Calculated properties

## a free-standing (100) film of 6 cation layers cut from antipolar orthorhombic (Pbca) ZrO2, indexed on a 10.1 × 5.3 × 5.1 Å cell, with 2 HCl taken up on each face per 27 Å² cell
r²SCAN+rVV10 results
remark: not checked against measurements; the bare film is only metastable; sensitive to the arrangement of H
shift in bulk-based ionization potential from the bare-slab value (averaged over both surfaces): 1.09 eV

## HBr/Ge(100) at a coverage of 0.8 HBr per nm² (starting from the clean p(2×2) buckled-dimer surface), recoil ejection of Br from the surface, individual trajectory of bromine recoiling perpendicularly outward from the very top of the slab, initial kinetic energy 3.839 eV, 1 Br–Ge bond to the surface, 0 K, 1.28 nm² cell
r²SCAN molecular dynamics results
instantaneous Ek of Br in the surface-normal direction at 18.39 fs: 3.13 eV
instantaneous Ek of Br in the surface-normal direction at 38.19 fs: 2.23 eV
instantaneous Ek of Br in the surface-normal direction at 60.19 fs: 1.53 eV
instantaneous Ek of Br in the surface-normal direction at 90.99 fs: 0.93 eV
instantaneous Ek of Br in the surface-normal direction at 126.19 fs: 0.66 eV